{"compound": "WFe4Ni", "space_group": "F-43m", "method": "DFT-r2SCAN", "C_abs/V of a small sphere in water (400–700 nm) [μm²/μm³]": 11, "C_abs/V of a small sphere in water (700–1350 nm) [μm²/μm³]": 3.4}
{"compound": "RbLiSO4", "space_group": "P21/c, #14", "method": "DFT-HSE06", "calculated minimum direct band gap [eV]": 7.27, "calculated SOC-corrected band gap [eV]": 7.21}